Computed values

compound & space group & system & functional & result \\
\hline
Ba1 Ga1 La1 O4 & No. 107 & +3% axial strain in the [001] direction & PW91 & theoretical smallest direct gap 3.107 eV \\
Na1 P1 Pd1 Se4 & No. 140 & -1.5% biaxial strain in (100), no Poisson relaxation & PBE0@PBE & theoretical smallest direct gap 2.759 eV \\
Fe1 Mn1 Ni1 Pt1 & No. 47 & +4.5% [100]/[010] shear strain & SCAN & net magnetization 0.00 μ_B/atom \\
Cs1 F6 K1 Si1 & No. 216 & +0.75% axial strain in the [110] direction & PBEsol & mass density 3.333 g/cc; average nearest-neighbor distance 2.007 Å; shortest bond length from F to its first coordination sphere 1.711 Å; longest F–neighbour distance in the first coordination sphere 1.712 Å; mean lateral strain ε$_{lat}$ -0.259 % \\